Calculated properties

orthorhombic ordered Hf0.25Ti0.75O2 (space group Cmmm), neutral Hf_Ti (site 1 of 2), 24-atom supercell
functional: r²SCANh
theoretical widest band gap in the vicinity of the Fermi level: 3.459 eV
theoretical energy of the lowest unoccupied state relative to the highest occupied state: 3.459 eV

SbI3 (antimony(III) iodide), two-dimensional crystal
functional: SCAN
electron affinity χ: 3.91 eV

PtRuPd2Ni2Si3 (space group Amm2)
functional: MACE-MPA-0 (machine-learned potential)
Voigt–Reuss–Hill shear modulus: 66.22 GPa
Hill Young's modulus E_H: 177.1 GPa
highest Gamma-point phonon wavenumber of the calculated cell: 361.4 cm-1
mixing enthalpy with respect to Amm2 PtPd3Ni2Si3 and Amm2 PtRu3Ni2Si3: 8.956 meV atom⁻¹
ν_H: 0.337
polycrystalline longitudinal elastic wave velocity v_l: 5.205 km s⁻¹

zinc blende cadmium(II) telluride (space group F-43m), neutral Cd_Te, 32-atom supercell
functional: rSCAN
highest spin moment of any atom: 0.160 μB